First-principles data

NaFe2Rh3O8 (P4_332), temperature: 300, grain: 50
functional: Boltzmann equation in r2SCAN+U
remark: without scattering by spins
Tr(κph)/3 at room temperature from the phonon Boltzmann equation at the r2SCAN+U level: 29.54 W/(m·K)
lattice thermal conductivity along the least conductive direction at room temperature (BTE, r2SCAN+U): 29.54 W/(m·K)
lattice thermal conductivity anisotropy κ_max/κ_min at room temperature (r2SCAN+U, BTE): 1.00
average lattice thermal conductivity at room temperature for a grain size of 50 nm (r2SCAN+U): 7.1 W/(m·K)

Cs2Ni2W3O12 (P2_13), temperature: 300
functional: Boltzmann equation in r2SCAN+U
remark: without scattering by spins
Tr(κph)/3 at room temperature from the phonon Boltzmann equation at the r2SCAN+U level: 0.78 W/(m·K)
lattice thermal conductivity along the least conductive direction at room temperature (BTE, r2SCAN+U): 0.78 W/(m·K)
lattice thermal conductivity anisotropy κ_max/κ_min at room temperature (r2SCAN+U, BTE): 1.00

BaCu3O4 (Cmmm), temperature: 300
functional: Boltzmann equation in r2SCAN+U
remark: without scattering by spins
Tr(κph)/3 at room temperature from the phonon Boltzmann equation at the r2SCAN+U level: 5.62 W/(m·K)
lattice thermal conductivity κl along the lowest-conductivity direction, calculated with r²SCAN+U at room temperature: 2.95 W/(m·K)
r2SCAN+U anisotropy ratio (max/min) of the lattice thermal conductivity at room temperature: 2.4

NaCuO2 (C2/m), temperature: 300
functional: Boltzmann equation in r2SCAN+U
Tr(κph)/3 at room temperature from the phonon Boltzmann equation at the r2SCAN+U level: 18.51 W/(m·K)
lattice thermal conductivity κl along the lowest-conductivity direction, calculated with r²SCAN+U at room temperature: 5.88 W/(m·K)
r2SCAN+U anisotropy ratio (max/min) of the lattice thermal conductivity at room temperature: 6.8
r2SCAN+U average phonon linewidth-to-frequency ratio at room temperature: 1.8 %
relative contribution of phonon coherences to the lattice thermal conductivity at room temperature (BTE, r2SCAN+U): 1.15 %

LiCuO2 (C2/m), temperature: 300
functional: Boltzmann equation in r2SCAN+U
Tr(κph)/3 at room temperature from the phonon Boltzmann equation at the r2SCAN+U level: 15.52 W/(m·K)
lattice thermal conductivity κl along the lowest-conductivity direction, calculated with r²SCAN+U at room temperature: 5.80 W/(m·K)
r2SCAN+U anisotropy ratio (max/min) of the lattice thermal conductivity at room temperature: 5.7
r2SCAN+U average phonon linewidth-to-frequency ratio at room temperature: 3.6 %
relative contribution of phonon coherences to the lattice thermal conductivity at room temperature (BTE, r2SCAN+U): 2.00 %

Tl2Ni2O7 (Fd-3m), temperature: 300
functional: Boltzmann equation in r2SCAN+U
Tr(κph)/3 at room temperature from the phonon Boltzmann equation at the r2SCAN+U level: 5.70 W/(m·K)
lattice thermal conductivity along the least conductive direction at room temperature (BTE, r2SCAN+U): 5.70 W/(m·K)
lattice thermal conductivity anisotropy κ_max/κ_min at room temperature (r2SCAN+U, BTE): 1.00
r2SCAN+U BTE mode-averaged phonon linewidth normalized by frequency at room temperature: 1.82 %
relative contribution of phonon coherences to the lattice thermal conductivity at room temperature (BTE, r2SCAN+U): 9.91 %

TlTiVO5 (Pna2_1), temperature: 300
functional: Boltzmann equation in r2SCAN+U
Tr(κph)/3 at room temperature from the phonon Boltzmann equation at the r2SCAN+U level: 0.82 W/(m·K)
lattice thermal conductivity along the least conductive direction at room temperature (BTE, r2SCAN+U): 0.75 W/(m·K)
lattice thermal conductivity anisotropy κ_max/κ_min at room temperature (r2SCAN+U, BTE): 1.21
r2SCAN+U average phonon linewidth-to-frequency ratio at room temperature: 5.0 %
off-diagonal share of the phonon thermal conductivity at room temperature (Hubbard-corrected r2SCAN): 74 %

AlW(BO3)2 (R-3), temperature: 300, grain: 20
functional: Boltzmann equation in r2SCAN+U
remark: without scattering by spins
Tr(κph)/3 at room temperature from the phonon Boltzmann equation at the r2SCAN+U level: 29.79 W/(m·K)
lattice thermal conductivity along the least conductive direction at room temperature (BTE, r2SCAN+U): 23.83 W/(m·K)
lattice thermal conductivity anisotropy κ_max/κ_min at room temperature (r2SCAN+U, BTE): 1.37
average lattice thermal conductivity at room temperature for a grain size of 20 nm (r2SCAN+U): 7.3 W/(m·K)